Computed values

Crystal & Symmetry & Functional & Mean La-site bond distance (CN = 7) [angstrom] \\
\hline
monoclinic LaTaO4 & P21/c & DFT-PBE & 2.518 \\